Calculated properties

amorphous Ta2O5 with a surface OH density of 4.7 nm⁻², Cl atom (bonded to Hf, and to Ta of the surface) of intact adsorbed HfCl4, 0.79 nm⁻² coverage; r2SCAN ΔSCF on r2SCAN+rVV10 geometries (remark: its lab check passed, but had no case like this; one small patch, and a learned potential made the glass; the surface is metastable, as it has a lower form); binding energy E_b of the chlorine 2p3/2 level with respect to the vacuum level of the surface without adsorbates (calibrated to one measured line) 203.32 eV
vacancy-compensated La-doped Pca2₁ ZrO2, La on 6.25% of cation sites and vacancies on 1.56% of O sites, (111) film, biaxial strain ε = 0%, one Zr30La2O63 quasirandom cell, lowest-lying unconstrained +P to −P path found, 32 f.u.; LDA (remark: not checked against measurements); energy barrier for polarization reversal 23.7 meV per formula unit
gas-phase dissociative ionization e⁻ + MnCp(CO)(SMe2) → Mn(CO)(SMe2)⁺ + Cp + 2 e⁻; r2SCAN-D4//ωB97X-D3(BJ) (remark: not checked against measurements); E_th (thermochemical, 0 K) 9.31 eV
gas-phase abstraction from Sn(CH3)4 by NH2 to form Sn(CH2)(CH3)3 and NH3; ωB97X-D3(BJ); length of the reacting C–H bond in the first reactant 1.10 angstrom; Mayer bond order in reactant 1 of the C–H bond involved in the reaction 0.95; Hirshfeld stockholder charge of the first reactant's tin atom 0.52 e; Hirshfeld charge q(C) at the first reactant's reaction site -0.26 e
the reaction MoO2I2* → MoOI2* + O* on Mo(321) precovered with 7.2 CO per nm², 1.11 nm² cell; optB88-vdW//rev-vdW-DF2 (remark: the same calculation in rev-vdW-DF2 missed its lab check on clean surfaces' barriers; the saddle has no imaginary mode on a rigid slab; the surface itself rearranges; the layer rearranges into a higher form than its reference, and a lower one may exist); saddle-point energy with respect to the gaseous reactant -4.36 eV; change in apparent activation energy relative to the clean surface, both measured from the gas phase 2.38 eV
hexagonal gallium(III) nitride, fluorine–fluorine defect pair (F_i–F_i), charge -2, Cs symmetry, local vibrational mode: the 2nd highest of 3 found about its light atoms, shared by the defect's F and F, in a phonon gap; PBEsol at r2SCAN's lattice (remark: its lab check passed, but had no case like this); harmonic vibrational frequency (72-site supercell, single k-point) 416 1/cm
ordered Mg0.75Cd0.25Te (P-43m), fluorine atom occupying a tellurium lattice site, ordered alloy; DD-RSH-CAM (remark: spin-orbit coupling matters here, and is left out; this method missed its lab check); transition level ε(+/-) measured from the VBM 2.27 eV; transition level ε(+/-) measured down from the CBM 1.09 eV
the aqueous conversion of [Fe(C6H12NO4)(H2O)2]²⁺ (distorted octahedral, sextet, ligand bound by 2 alcohol OH, 1 amine N and 1 carboxyl O, protonated at coordinated alcohol O ×2) to [Fe(C6H13NO4)(OH)(H2O)4]²⁺ (octahedral, sextet, ligand bound by 1 carboxyl O, protonated at alcohol O ×2 and amine N), balanced by liquid water; ligand, in any protonation state: bicinate; PBE0-D3(BJ)/SMD//B3LYP-D4 with no outer waters (remark: not checked against measurements); standard ΔG at 25 °C 8.2 kJ/mol
sixth transition state in the aqueous cleavage of the Si-N bond of Si(OSiH3)(NH2)2-NHSiH3 (a cluster model of silicon oxynitride) by H3PO4 with H3O⁺, 3 further explicit waters, etchant at 1 mol/L, its parts already together, associative path; at this point: Si-O forms; B3LYP-D4/C-PCM; Si–N(leaving group) distance 1.900 angstrom; magnitude of the imaginary vibrational frequency 45 1/cm; Si···O distance for the bond being formed 2.925 angstrom; entering group–reaction centre–leaving group angle 86 degrees
gaseous Cu(thd), name: (2,2,6,6-tetramethyl-3,5-heptanedionato)copper; binary-encounter-Bethe (BEB) theory on Hartree-Fock orbitals with an ωB97M-V threshold (remark: not checked against measurements; its ionization threshold is unsure); σ_ion (total, electron impact, 8 eV) 0.00868 Å²; σ_ion (total, electron impact, 10 eV) 0.395 Å²
HfO2/SiO2 on strained Si0.75Ge0.25(001) with the in-plane lattice constant of Si, O atom (bonded to 2 Si at 1.65 to 1.67 Å with an angle of 138°; 2.4 Å from the defect's centre; 0.1 Å into the Si0.75Ge0.25 from the Si0.75Ge0.25/SiO2 interface at the channel's upper face) at a Si dangling bond (backed by one Ge, one O and one Si) with added Br (charge 0; 0.2 Å into the Si0.75Ge0.25 from the Si0.75Ge0.25/SiO2 interface at the channel's upper face) in a stack; HSE06 ΔSCF (remark: atoms' shifts narrowly missed their lab check; one small model of the interface; the alloy is an ordered stand-in; includes this model's interface dipole); O 1s XPS chemical shift from the mean line inside the amorphous SiO2 on the top face of the channel in the defect-free stack -0.85 eV
Mo(110)/m-HfO2(010)/Mo(110) MIM structure with 5.6 added oxygen atoms per nm², O atom (bonded to 3 Hf at 2.04 to 2.13 Å; 2.6 Å from the defect's centre; 3.8 Å into the monoclinic HfO2(010) from the electrode's outer plane) at interstitial H (1.6 Å into the monoclinic HfO2(010) from the electrode's outer plane) in a stack; LAK ΔSCF on r2SCAN geometries (remark: atoms' shifts narrowly missed their lab check; one small model of the interface); O 1s binding energy shift with respect to the same atom without the defect -0.18 eV